Computed values

## Nb1 O4 Ru1 [P2₁/c, no. 14]
MACE-MPA-0 (machine-learned potential) results
E_f: -1.92 eV/atom

## Cs2Co3SnF12 [R-3m]
PBE+U results
E_f: -2.69 eV/atom

## Ta5Al2C3 [R-3m]
PBE results
remark: doubtful: it includes the strain energy of another functional's geometry
E_f: -0.60 eV/atom

## Ag6 Sb1 Sn1 [Pmm2, no. 25]
rev-vdW-DF2 results
E_f: 0.03 eV/atom